DFT (r2SCAN) gives an antimony atom occupying a selenium lattice site (4-fold site) in monoclinic Ag2Rb2Se4Th (C2/m, no. 12) (doped with 12.5% antimony) (remark: doubtful) a total spin moment per cell of 0.333 μB and a maximum atom-resolved spin moment of 0.095 μB.